DFT results

According to r2SCAN+rVV10, rock-salt BaO (space group Fm-3m) has a B0 of 79 GPa. Experiment gives it a bulk modulus of 66.2 GPa (halite, 298 K, isothermal, K' fixed at 5.7).